Calculations on the (110) facet of Ba6IrO2 (space group C2/c, #15) (terminated by Ba over Ir) with r2SCAN+rVV10 yield a vacuum work function of 2.40 eV. With DD-RSH-CAM, we obtain for interstitial H in Cd3BeTe4 (space group P-43m) an E(+/-) - E_VBM of 1.15 eV and an E_CBM - E(+/-) of 1.30 eV.